Computed values

[ZnF<sub>2</sub>(OH)(H<sub>2</sub>O)]⁻ anion in water, tetrahedral, spin multiplicity 1
functional: B3LYP-D4/C-PCM with no outer waters
bond distance between Zn and F: 1.921 Å
r(Zn-OH): 1.920 Å
d(Zn–OH2): 2.146 Å